First-principles data

N1 Sc1 Ti1 [Cmmm], neutral nitrogen vacancy (V_N), N-rich by DFT (r2SCAN) -> defect formation enthalpy ΔHf 4.65 eV
Fe8 Mo1 O28 P7 [P1] by r2SCAN+U -> enthalpy of formation -2.17 eV atom⁻¹
Hf1 Te4 V1 [P2/m] by r2SCAN+rVV10 -> net spin moment 0.25 μB per atom
O2 Ta3 [Aem2] by r2SCAN+rVV10 -> net spin moment 0.00 μB per atom
Pt9ZnAl17 [I-4m2], (301) surface by DFT (r2SCAN) -> specific surface energy 1.25 J m-2
rock-salt scandium phosphide (1 0 0) surface by DFT (r2SCAN) -> specific surface energy 0.84 J m-2
1T-tantalum carbosulfide by r2SCAN+rVV10 -> net spin moment 0.00 μB per atom
Bi1 K1 Na2 Te3 [P2₁3] by DFT (r2SCAN) -> K0 16 GPa
Si1 Ti1 Zr2 (1 1 1) surface [P4₂/n] by DFT (r2SCAN) -> work function 3.60 eV
molybdenum trioxide (MoO₃) [I4̄3m], ion: H, by: interstitial, directions: 3 by a learned potential (on structures that it relaxed and DFT didn't) -> 3D migration barrier of interstitial H (machine-learning potential) 0.94 eV
As1 Cu1 Pt5 [P4/mmm] by r2SCAN+rVV10 -> mass per unit volume 17.22 g/cm³, formation energy with respect to competing phases 44 meV per atom, cohesive energy of the solid 5.56 eV atom⁻¹, density of states at the Fermi level 0.67 per eV per atom
B18 Cr1 Ti8 [P6/mmm] by DFT (r2SCAN) -> enthalpy of formation -1.02 eV atom⁻¹